Na₁/h-BN monolayer (single adatom) by transition-state theory on rev-vdW-DF2 (remark: the same calculation in r2SCAN+rVV10 missed its lab check on barriers; a barrier under about 0.01 eV isn't resolved; the prefactor is assumed, and may be tenfold off; only a scale, as the barrier is under 3 kT) → hop frequency per pathway in the easiest direction at 25 °C 5.7e+12 s⁻¹, hop frequency per pathway in the easiest direction at 100 °C 7.3e+12 s⁻¹, hop frequency per pathway in the easiest direction at 250 °C 1e+13 s⁻¹, hop frequency per pathway in the easiest direction at 400 °C 1.4e+13 s⁻¹
wurtzite Al0.67Sc0.33N with substitutional Hf (8.33% of cations) and substitutional C (8.33% of anions), stress-free, one quasi-random Al28Sc16Hf4C4N44 cell by r2SCAN+rVV10 → cell volume normalized per cation site 23.78 Å^3, axial ratio c/a 1.475, mean internal coordinate u 0.4084
amorphous Ga-Zn-O with Ga:Zn = 1:5, O atom (neighbours Ga at 1.89 Å (which has 5 O), Zn at 1.90 Å (4 O), Zn at 1.94 Å (4 O); 3.25 Å from the defect) at an O vacancy holding two H (charge 0; as two H on metals; the missing O was bonded to 1 Ga and 3 Zn; nearest metals Zn at 1.6 Å, Ga at 2.0 Å, Zn at 2.2 Å, Zn at 2.3 Å and Ga at 3.3 Å) by LAK ΔSCF on r2SCAN geometries (remark: not checked against measurements; a learned potential made the glass) → ΔE_B(O 1s) with respect to the pristine-film O average -0.34 eV
HfO2:Nd (Pca2₁, 6.25% cation-site substitution, 1.56% of O sites vacant for charge balance), (111) film at +2% biaxial strain, one quasi-random Hf30Nd2O63 cell by r2SCAN+rVV10 → average bond length of Nd 2.363 Å